At the DFT-r2SCAN level, zirconium orthogermanate (I4₁/a, no. 88) shows a total magnetic moment per atom of 0.00 Bohr magnetons per atom.

At the r²SCAN+rVV10 level, Zn₂CoSe₃·8H₂O (P2₁, no. 4) shows a formation enthalpy of -0.96 eV atom⁻¹.

According to DFT-r2SCAN, BaPtSn3 (I4mm) has a V/N of 27.1 Å³/atom.

According to r²SCAN+U, KV₃O₅ (P2₁, no. 4) (remark: the magnetic order is undecided) has a largest atom-resolved magnetic moment of 1.48 μ_B, a magnetisation μ_0M of 0.00 T and an E(lowest non-FM order) − E(FM) of -14 meV per magnetic atom.